SnS2 under SnSSe (Se-Sn-S from the bottom), AbC AcB-stacked bilayer, sites lettered from the bottom, anions in capitals, strained to a common lattice | rev-vdW-DF2 (remark: not checked against measurements) | Δφ (electrostatic potential in vacuum, above minus below) -203.7 mV | interlayer shear mode frequency in the rigid-layer approximation 20.2 1/cm | rigid-layer LBM frequency 30.3 1/cm
AbC–AbbA-stacked parallel van der Waals heterobilayer of GaSe-type InS on SnSe2, sites lettered from the bottom, anions in capitals, strained to a common lattice | optB86b-vdW (remark: not checked against measurements) | Δφ (electrostatic potential in vacuum, above minus below) 8.6 mV | interlayer shear mode frequency in the rigid-layer approximation 16.1 1/cm | rigid-layer LBM frequency 25.8 1/cm
5-layer stack of InSe in AbbA BccB CaaC BccB AbbA stacking, sites lettered from the bottom, anions in capitals | HSE06-D3(BJ) on r2SCAN+rVV10 geometries (remark: not checked against measurements) | Δφ (electrostatic potential in vacuum, above minus below) 0.0 mV | vertical 2D polarization (up is positive) 0.000 pC/m
SnSe2 under ZrSSe (S-Zr-Se from the bottom), AbC BaC-stacked bilayer, sites lettered from the bottom, anions in capitals, strained to a common lattice | optB86b-vdW (remark: not checked against measurements) | Δφ (electrostatic potential in vacuum, above minus below) -101.0 mV | interlayer shear mode frequency in the rigid-layer approximation 15.6 1/cm | rigid-layer LBM frequency 31.5 1/cm